First-principles data

r2SCAN run on BaO5RuSn (R-3m) (remark: the magnetic order is undecided) finished: magnetization M = 0.00 Bohr magnetons per atom